Calculated properties

r2SCAN+rVV10 run on bare Pt(111), MoO2Cl2 adsorbed on a full inhibitor layer of 3-hexyne (bound by hexyne → C6H9* + ½ H2; 3.0 per nm²), 1.67 nm² cell finished: minimum O(molecule)–H(inhibitor) distance = 2.40 Å, height of the precursor's Mo relative to the undisturbed layer's topmost non-H atom = 1.5 Å, net Bader charge of the adsorbed molecule = -0.37 e
binary-encounter-Bethe (BEB) theory on Hartree-Fock orbitals with an ωB97M-V threshold run on gaseous [InH3]2, name: indium trihydride dimer (remark: not checked against measurements) finished: total electron ionization cross section at 100 eV = 9.81 Å², total electron ionization cross section at 200 eV = 8.01 Å², total electron ionization cross section at 500 eV = 4.96 Å², total electron ionization cross section at 1000 eV = 3.10 Å²
r2SCAN+rVV10 run on clean (0001) surface of ruthenium, reaction C6H6 → C6H5* + H* (by C-H scission), A = 1.01 nm² per cell (remark: this method missed its lab check on barriers) finished: ΔE‡ (from the adsorbed state) = 0.87 eV, transition-state energy relative to the separated reactants = -1.90 eV
optB88-vdW//rev-vdW-DF2 run on the reaction Al(CH3)3F* → Al(CH3)3* + F* on Al-terminated γ-TiAl(110) (remark: this method puts whole depositions too far uphill) finished: reaction energy relative to isolated adsorbed species, without coadsorbate interactions = 0.25 eV
HSE06 run on alpha-quartz SiO2 (space group P3221, #154), P dopant on a Si site next to a B dopant on a Si site (P_Si–B_Si), charge +1, spin 1/2, about C1 symmetry, nucleus: O with 2 Si at 1.61 to 1.62 Å, 4.47 Å from the atom with the most spin finished: p-projected spin magnetization within the atom's PAW sphere = 0.019 electrons
PBE0-D3(BJ)//ωB97X-D3(BJ) run on the gas-phase dissociative ionization e⁻ + Cu(NMe2) → Cu + NMe2⁺ + 2 e⁻ (remark: not checked against measurements; a ground state's spin is unsure; the ion is taken intact, though it has a lower isomer) finished: thermochemical onset at 0 K = 10.38 eV
r2SCAN+rVV10 run on monoclinic ZrO2, space group P21/c, doped with gadolinium (12.5% of cation sites) and containing 3.12% compensating oxygen vacancies, Zr28Gd4O62 SQS supercell, one configuration, matched to the polar phase's (001) plane at -2% biaxial strain, own lowest-energy orientation finished: ⟨Z*⟩ of Gd = 4.02 e, ⟨Z*⟩ of Zr = 5.25 e, ⟨Z*⟩ of O = -2.63 e
ωB97M-V//ωB97X-D3(BJ) run on gaseous Zr(MeCp)2Me, name: methylbis(methylcyclopentadienyl)zirconium (remark: not checked against measurements; a ground state's spin is unsure) finished: adiabatic electron affinity (EA_a) = 0.19 eV, VDE (anion) = 0.26 eV
rev-vdW-DF2 run on HI adsorbed on Ni(111) (remark: some starts fell apart, so it may be short-lived) finished: shortest adsorbate-to-substrate I–Ni bond distance = 2.60 Å, intramolecular I–H bond length of the adsorbed species = 1.69 Å
one-shot HSE06 on r2SCAN+rVV10 orbitals and geometries run on polar o-phase (Pca21) ZrO2 (111) film with 3 layers of metal ions and vacuum on both sides, polar c axis, 46 Å² surface cell with 4 H2O adsorbed per face and 1 H⁺ moved from the P+ face to the P− face (remark: not checked against measurements; some molecules are loosely bound and turn easily; sensitive to the arrangement of H; the k-mesh can miss a band edge) finished: bulk-based EA of the positively polarized surface = 1.26 eV, electron affinity χ of the negatively poled surface, referenced to the bulk conduction band minimum = 0.67 eV
HSE06 on r2SCAN geometries run on additional ruthenium atom in the amorphous GeSe2 matrix, charge 0 e, most stable site in each amorphous cell, cell-averaged (remark: not checked against measurements; a learned potential made the glass; the guest binds to a flaw of the glass in some cells) finished: solution energy relative to a free Ru atom = -6.00 eV
r2SCAN+rVV10 run on hydroxylated monoclinic HfO2(-111), with 2.3 terminal OH and 2.3 bridging OH per nm², band of the antisymmetric Hf-O stretch of O bonded to three Hf (mixed with the skeletal bend at Hf bonded to Cl and six O; one mode per cell) at the reacting site before the step O-H* + O-HfCl3* → (O)2HfCl2* + HCl (earlier: HfCl4 binds at O-H and loses Cl as HCl), 1.3 nm² cell (remark: such values missed their lab check in r2SCAN+rVV10) finished: harmonic wavenumber = 668 cm^-1, harmonic band position after H → D exchange = 681 cm^-1
PBE0-D3(BJ)//ωB97X-D3(BJ) run on pre-reactive complex for the protonolysis reaction NiCl2 + N2H4 → Ni(NH2NH)Cl + HCl in the gas phase, spin triplet (remark: not checked against measurements) finished: relative enthalpy ΔH at 298 K (isolated reactants taken as zero) = -132.7 kJ/mol
detailed balance with unit sticking on r2SCAN+rVV10//rev-vdW-DF2 run on surface-bound SiF3CH3 on PtSi (011) in the b < a < c axis setting, Si-terminated (remark: the same calculation in rev-vdW-DF2 missed its lab check on binding energies) finished: log10 of the desorption rate constant in s⁻¹ at 200 °C = 12.3, log10 of the desorption rate constant in s⁻¹ at 300 °C = 12.8, log10 of the desorption rate constant in s⁻¹ at 400 °C = 13.0
HSE06-D3(BJ)//r2SCAN+rVV10 run on amorphous Ta2O5 with 4.7 OH per nm², reaction O-H* + Ru(EtCp)2 → O-Ru(EtCp)* + EtCpH (Ru(EtCp)2 = bis(ethylcyclopentadienyl)ruthenium) at a full inhibitor layer of (dimethylamino)trimethylsilane (bound by SiMe3(NMe2) + H* → SiC3H9* + C2H7N; 3.9 per nm²), less one molecule per cell,, 1.27 nm² cell (remark: not checked against measurements; crowded by its periodic images; one patch of a glass that a learned potential made; the slab has a lower form) finished: ΔE‡ (from the adsorbed state) = 2.84 eV
rev-vdW-DF2 run on CH2CO* on Mo(110) finished: shortest adsorbate-to-substrate C–Mo bond distance = 2.11 Å, shortest adsorbate-to-substrate O–Mo bond distance = 2.10 Å, longest intra-adsorbate C-H bond length = 1.10 Å, C–C bond length in the adsorbate = 1.41 Å, intramolecular C–O bond length of the adsorbed species = 1.40 Å
r2SCAN+rVV10 run on lone platinum atom on a free-standing one-layer 1H-MoSe2 membrane with a small pore of two neighbouring missing Se columns, at its adsorption site finished: Bader charge of Pt = -0.49 e, m_Hirshfeld(Pt) = 0.00 Bohr magnetons, net spin magnetization = 0 Bohr magnetons, shortest Pt–Mo interatomic distance = 2.42 Å, shortest Pt–Se interatomic distance = 2.57 Å
CCSD(T)//ωB97X-D3(BJ) run on the gas-phase dissociation Me2C=CH2 → CH3C(CH2)2 + H, parent molecule: isobutene (remark: not checked against measurements) finished: energy required to break the bond at T = 0 K = 3.79 eV
r2SCAN+rVV10 run on Si(100)-(2×1), with one OH and one H on each dimer, and every OH on the same side of the row, band of the O-H stretch of OH bonded to Si (one mode per cell) at the reacting site after the step O-H* + MoO2Cl2 → O-MoO2Cl* + HCl, 1.2 nm² cell (remark: the product may have lower forms) finished: mean bond distance of the stretching bonds = 0.963 Å, bond-projected interatomic force constant in Cartesian coordinates = 49.1 eV/Å²
rev-vdW-DF2 run on fluorinated β-Ga2O3(010), with 2.9 terminal F and 8.7 bridging F per nm², band of the antisymmetric Ga-F stretch of F bonded to two Ga (mixed with the skeletal bend at Ga bonded to two F and three O; 4 modes per cell), in-plane cell area of 1.4 nm² (remark: not checked against measurements) finished: infrared band strength per cell for out-of-plane polarisation = 55 km/mol
ωB97M-V//ωB97X-D3(BJ) run on gas-phase dissociation GeEt2⁺ → GeEt⁺ + C2H5 (remark: not checked against measurements) finished: D(0 K) = 1.71 eV
r2SCAN-D4/SMD//B3LYP-D4 with no outer waters and a literature proton hydration energy run on dissociation of aqueous [Cu(C2H8N2)(H2O)3]²⁺ into [Cu(C2H8N2)(OH)(H2O)2]⁺ and H⁺, ligand, in any protonation state: ethylenediamine (remark: the same calculation in ωB97M-V/SMD missed its lab check; the method's mean absolute error on like measurements is 4.0 log units) finished: −log₁₀ Ka (T = 25 °C) = 6.6
r2SCAN + Kubo-Greenwood on PBEsol geometries run on W (space group Im-3m, #229), randomly distributed O interstitials, c = 6.0/100 per lattice site, no phonons, direction-averaged (remark: not checked against measurements; spin-orbit coupling, which is left out, would probably raise it) finished: residual resistivity ρ0 = 54.2 μΩ-cm, ρ_res/c (c = defect concentration) = 9.0 μΩ cm per % of sites
r²SCAN run on zincblende SiGe, vanadium interstitial, ordered compound, not a random alloy, M_tot(q = +1) = 2 μB, M_tot(q = 0) = 1 μB, q = +1 in a local, not global, energy minimum (remark: the spin is unsure; such values missed their lab check) finished: Franck–Condon shift dFC in charge state +1, from the geometry of charge state 0 = 0.08 eV, dimensionless Huang–Rhys coupling constant S for the defect relaxing in charge state +1 from its charge 0 geometry = 4.8, energy of the effective phonon mode at charge +1, 1D configuration coordinate for the +1/0 transition = 17 meV, Franck–Condon shift dFC in charge state 0, from the geometry of charge state +1 = 0.08 eV, dimensionless Huang–Rhys coupling constant S for the defect relaxing in charge state 0 from its charge +1 geometry = 4.6, energy of the effective phonon mode at charge 0, 1D configuration coordinate for the +1/0 transition = 18 meV
r2SCAN+rVV10//rev-vdW-DF2 run on N/Ti-terminated TiN(100) with adsorbed Ti(HCl)(NH2)Cl (remark: the same calculation in rev-vdW-DF2 missed its lab check) finished: formation energy taking Ti(s), HCl(g), NH3(g) and H2(g) as the reference states = -3.54 eV
r²SCAN run on additional copper atom in the amorphous Zr2Al2O7 matrix, ensemble mean over amorphous models, lowest-energy site in each (remark: not checked against measurements; a learned potential made the glass) finished: (2+/+) thermodynamic transition level above the valence band edge = 1.75 eV
ωB97M-V//PBE0-D3(BJ) run on gas-phase reaction CH3C(CH3)NC(CH3)O → CH3C(CH3)NH + CH2CO (remark: not checked against measurements) finished: molar reaction enthalpy at 298 K = 119.2 kJ/mol
r²SCAN run on Ru in place of Al at the RuAl(110) / TaN(0001) (WC-type, Ta-terminated) coincidence interface, antisite areal density 1/1.51 nm⁻², 6:10 coincidence-site supercell, twisted by 24.7°, with 1.6% and -0.5% strain on TaN (remark: not checked against measurements; an idealized interface, with no sites tried inside the TaN) finished: min E_seg vs. substitutional solute in bulk RuAl (E_seg < 0: segregation favored) = -0.75 eV
r²SCAN run on Zr2Si (space group I4/mcm, #140), interstitial Si (Si_i) (remark: not checked against measurements) finished: migration volume along c = -1.3 Å^3, Vineyard attempt frequency along c = 7.2 THz, modulus of the saddle-point imaginary phonon frequency for c-axis migration = 3.1 THz
harmonic transition-state theory on r2SCAN+rVV10//rev-vdW-DF2 run on the reaction Al(C2H5)3Br* + ScBr2* → Al(C2H5)2Br* + Sc(C2H5)Br2* on Al/Sc-terminated Al3Sc(111) (remark: the same calculation in rev-vdW-DF2 missed its lab check on barriers; the saddle is only one stage's, and another may be higher; DFT didn't follow the whole path) finished: log10 of the site-normalized forward rate constant in s⁻¹ at unit coverages, 200 °C = 8.5, log10 of the site-normalized forward rate constant in s⁻¹ at unit coverages, 300 °C = 9.0, log10 of the site-normalized forward rate constant in s⁻¹ at unit coverages, 400 °C = 9.5, base-10 logarithm of the per-site reverse rate constant in s⁻¹ at 300 °C and unit coverages = 2.1
ωB97M-V with measured sublimation enthalpies and rev-vdW-DF2's formation energy of the solid run on reaction RhF6(g) + 5/2 SiH2Cl2(g) → RhSi(s) + 3/2 SiF4(g) + 5 HCl(g) (remark: this method missed its lab check) finished: ΔrH(298 K) = -16.35 eV
rev-vdW-DF2 with HSE06 band edges run on B4C (space group Cm), interstitial Na, with the pure elements as reservoirs (remark: a lower state may be missing; not checked against measurements) finished: formation energy with the Fermi level at midgap = 4.74 eV, most stable charge state with the Fermi level at midgap = 1 e